First-principles data

When Be on Ga's site next to a vacancy of As in zinc-blende GaAs (F-43m) (charge +1, spin 1/2, about Cs symmetry) is calculated with r2SCAN on HSE06 geometries (remark: this charge is never the stable one), the total spin population on the As atoms is 0.26 electrons, the total spin population on the Be atoms is 0.03 electrons and the total spin population on the Ga atoms is 0.70 electrons.